* Pt2AgAu (No. 10), +2% biaxial strain in the (001) plane: r2SCAN density of states within about 0.2 eV of the Fermi level 0.505 states/eV per atom, mean Fermi velocity 5.960 10⁵ m/s, mean in-plane stress, positive in tension 5.524 GPa
* Be2TeO (No. 115): SCAN+rVV10 density of states within about 0.4 eV of the Fermi level 0.123 states/eV per atom